Simulation summary

With RPBE against the same mixture relaxed again, we obtain for eta-carbide Nb₃Cr₃C (compare: mixture) an energy in RPBE above the mixture of its competing phases of 19 meV per atom.
Calculations on Hf₃Ir (space group No. 121) (compare: mixture) with RPBE against the same mixture relaxed again yield an energy in RPBE above the mixture of its competing phases of 22 meV per atom.